Within ωB97M-V/SMD//B3LYP-D4, the aqueous cleavage of the Si-O bond of Si(OSi(OH)3)F2-OSi(OH)3 (a cluster model of SiO2) by HF2⁻ (3 further explicit waters, etchant at 1 mol/L, associative path) (remark: this method missed its lab check) is found to have a ΔG‡ at 25 °C (maximum rise in G from the reactants or any prior minimum) of 27.2 kJ/mol, a log10 k (Eyring, per bond, k in s⁻¹, 25 °C, 1 M etchant) of 8.0 and a log10 k_Eyring (second order, per bond, k in L mol⁻¹ s⁻¹, dilute limit, 25 °C) of 9.6.

Within r²SCAN+rVV10//rev-vdW-DF2, the reaction RuCl4* → RuCl3* + Cl* on Ru/Si-terminated CsCl-type RuSi(110) precovered with 16.5 Ru per nm² (0.97 nm² cell) (remark: the same calculation in rev-vdW-DF2 missed its lab check on clean surfaces' barriers; the program warned about an electronic state; may be bound too weakly, as this method favours another spin) is found to have an apparent activation barrier, referenced to the gas-phase reactant of -7.81 eV and a ΔΔE_TS (covered − clean, each vs. gas phase) of -3.55 eV.

A Zn atom (bonded to 4 O; 3.05 Å from the defect) at an O vacancy (charge +2; the missing O was bonded to 1 Ga and 3 Zn; nearest metals Zn at 1.7 Å, Zn at 2.4 Å, Ga at 2.4 Å, Zn at 3.0 Å and Ga at 3.3 Å) in amorphous oxide with a metal composition of In:Ga:Zn = 1:1:2 was studied in DFT (r2SCAN) (remark: such values missed their lab check; a learned potential made the glass; includes a lasting rearrangement of the glass), where its ⁶⁷Zn C_Q equals 27.7 MHz and its quadrupolar asymmetry parameter ηQ equals 0.84.

a bilayer of GaSe-type Ga2SSe (Se-Ga-Ga-S from the bottom) on ZrS2 in AbC BccB stacking (atomic planes listed from the bottom, A/B/C for anions, layers strained to share one in-plane unit cell) was studied in DFT-LDA (remark: not checked against measurements), where its E_VBM − E_vac (top side) equals -6.189 eV and its conduction band minimum relative to the top vacuum level equals -5.677 eV.

the aqueous cleavage of the Si-Si bond of SiF3-Si(OH)3 (a cluster model of silicon) by F⁻ (3 further explicit waters, etchant at 1 mol/L, associative path) was studied in ωB97M-V/SMD//B3LYP-D4 (remark: this method missed its lab check), where its ΔE_elec of TS1 (Si-F formation) vs. separated reactants equals -66.4 kJ/mol, its electronic energy of INT1 (adduct) relative to the isolated reactants equals -116.1 kJ/mol, its electronic energy of the second transition state relative to the separated reactants, Si-O forms and H transfer equals -46.7 kJ/mol, its electronic energy change on forming the second intermediate (an adduct) from the isolated reactants equals -57.6 kJ/mol, its electronic energy of the third transition state relative to the separated reactants (Si-Si breaks) equals -30.1 kJ/mol and its INT3 ΔEel vs. isolated reactants (bond broken, new group bound to the centre) equals -62.8 kJ/mol.

Within r²SCAN-D4//ωB97X-D3(BJ), the gas-phase formation of NiHCl and Al(CH3)2Cl from NiCl2 and AlH(CH3)2 via ligand exchange (remark: not checked against measurements) is found to have a reaction enthalpy ΔHr (298 K) of -17.3 kJ/mol.

Within finite-field PBEsol, those unreacted O-H bonds that were held in place (2 per cell) around the step O-H* + Si(nPr)(OMe)3 → O-Si(OMe)3* + C3H8 on a-SiO2 terminated by OH at an areal density of 4.1 nm⁻² (1.5 nm² per periodic cell) (remark: not checked against measurements; one small patch, and a learned potential made the glass; each bond is taken as a local mode) is found to have a total IR absorption intensity of these bonds' stretches in the step's initial state (E-field along the surface normal) of 22 km/mol.

the reaction Al(CH3)2(Cp)* → Al(CH3)2* + (Cp)* on Al-terminated D023-ZrAl3(110) was studied in harmonic transition-state theory on RPBE//rev-vdW-DF2 (remark: the barrier may be far too high, as the path may not begin at the reactant's lowest pose), where its log10 of the forward rate coefficient in s⁻¹ at 200 °C equals 9.1, its log10 of the forward rate coefficient in s⁻¹ at 300 °C equals 9.8, its log10 of the forward rate coefficient in s⁻¹ at 400 °C equals 10.2, its common logarithm of the rate constant of the back reaction in s⁻¹ per site, at 300 °C and unit coverages equals 4.5 and its log10 γ at 300 °C, γ = reaction probability per gas-surface collision equals -8.6.

the Σ3 (55-1)/(117)[1-10] asymmetric tilt grain boundary in fcc Cu (boundary-normal tension at 0 K under lateral constraint, 53-site bicrystal (narrowest 2.5 Å across), GB-to-GB distance 13 Å, 450 eV cutoff energy, strain relative to the clean cell's length) was studied in DFT (r2SCAN) (remark: a rearranged structure's, as its atoms slid first), where its d(Cu–Cu) of the most-stretched pair at the stress maximum equals 4.75 Å, its largest inscribed-sphere radius at maximum stress, to the nearest nucleus equals 2.4 Å and its greatest lateral slip between neighboring atoms at the critical strain (peak stress) equals 1.4 Å.

Within DD-PBE0 on HSE06 geometries, a Nb–Zr defect pair (Nb_Hf–Zr_Hf) in m-hafnium oxide (charge -1, spin 1, about C1 symmetry, nucleus: Zr with 7 O at 1.99 to 2.28 Å, part of the defect, 3.92 Å from the atom with the most spin) (remark: not checked against measurements) is found to have a quadrupole interaction constant eQV_zz/h for zirconium-91 of -30.5 MHz.

Within RPBE//rev-vdW-DF2, the reaction Rh(EtCp)(chd)* → Rh(EtCp)* + chd* on Rh(100) (chd: 1,3-cyclohexadiene) (remark: the path may rise further; only an estimate, as no saddle converged) is found to have an apparent activation barrier, referenced to the gas-phase reactant of 0.49 eV.

Within CCSD(T)//ωB97X-D3(BJ), the polar dissociation of an isolated OsO3F2 molecule to OsO3F⁺ and F⁻ by electron impact (remark: not checked against measurements; some of this molecule's thresholds have a large triples correction) is found to have a thermochemical onset at 0 K of 9.21 eV.